Simulation summary

compound  symmetry  theory  ρ_calc [g/cm^3]  decomposition energy (negative if stable) [meV/atom]  crystal binding energy relative to isolated atoms [eV/atom]
PbSn2GeTe4  R3m  r2SCAN+rVV10  6.86  23  3.27
K2CdO2  Pbcn  r2SCAN+rVV10  3.95  -20  3.11